DFT results

Formula  Space group  Theory  Result
Mn2V3O8  P31c  r2SCAN+U  compression modulus 140 GPa
BaYCuS3  Cmcm  DFT-r2SCAN  total magnetic moment per atom 0.00 μB/atom
Zr4Pd2O  Fd-3m  DFT-PBEsol  total magnetic moment per atom 0.00 μB/atom
AgInTeS  I212121  DFT-r2SCAN  heat of formation -0.45 eV/atom